Simulation summary

[r2SCAN meta-GGA] a Ga dangling bond (backed by two As and one O) near the interface of Al2O3 on Ga-terminated GaAs(001), 0.8 Å into the GaAs from interface 1, the upper cation-terminated (001) face of GaAs against Al2O3, total charge 0, reaction: Ga-H → bare Ga + H in a nearby bond (remark: one path at one site in one model; the bonds that change differ from those named; not checked against measurements): energy of reaction (final minus initial state) = 1.46 eV
[RPBE//rev-vdW-DF2] *AlH(CH3)2Cl → *AlH(CH3)2 + *Cl on the Al/Ni-terminated NiAl(110) facet: transition-state energy relative to the adsorbed reactant = 0.52 eV